DFT results

Within r²SCAN+rVV10, ZrIBr2 [Pmmn] is found to have a calculated band gap of 0.33 eV.

Al2OsRuSi [I4mm] was studied in DFT-r2SCAN, where its calculated band gap equals 0.00 eV.

Within DFT-r2SCAN, In3LuO6 [P-3] is found to have a calculated band gap of 1.69 eV.

Within DFT-HSE06, GeSbTe3 [R-3] is found to have a calculated band gap of 0.54 eV.

In4ZnAs4Te [I-4] was studied in DFT-HSE06, where its calculated band gap equals 0.64 eV.

Within DD-RSH-CAM, CO2-V is found to have a calculated band gap of 12.48 eV.

Pd2Li2Se [Pn-3m] was studied in DFT-HSE06, where its calculated band gap equals 0.43 eV.

Within DFT-HSE06, baddeleyite-type ScOF is found to have a calculated band gap of 6.40 eV.

Within r²SCAN0, scheelite-type HfGeO4 is found to have a calculated band gap of 7.58 eV.

AsS3 [R-3c] was studied in DFT-HSE06, where its calculated band gap equals 3.10 eV.

Within DFT-HSE06, TaCsO3 [Fd-3m] is found to have a calculated band gap of 4.59 eV.

Ga20Y11AsO48 [P1] was studied in r²SCANh, where its calculated band gap equals 4.46 eV.

Within DFT-HSE06, U4V2O13(SeO4)4 [P-1] is found to have a calculated band gap of 3.78 eV.

Within DFT-HSE06, Ga2BeGeAs4 [I-42m] is found to have a calculated band gap of 1.36 eV.

Mg31Zn8RuO40 [P4/mmm] was studied in DFT-HSE06, where its calculated band gap equals 2.75 eV.

SnCs2F4 [Fmm2] was studied in DFT-HSE06, where its calculated band gap equals 4.45 eV.